First-principles data

## YScIn2N4 in Pmm2, no. 25, ε_[001] = -2%, uniaxial
MS1 results
calculated E_gap: 1.74 eV

## HfWSn in I4/mmm, no. 139
PBEsol results
calculated E_gap: 0.00 eV

## ordered AlAs0.5Sb0.5 in P-4m2, no. 115, -1.5% strain along [110], no Poisson relaxation
LDA results
calculated E_gap: 0.60 eV

## Pb3S2Se in C2/c, no. 15
HISS+SOC results
calculated E_gap: 0.39 eV